Simulation summary

LAK run on K2Ca2AsBi (space group P4mm) finished: volume per atom = 37.5 Å³/atom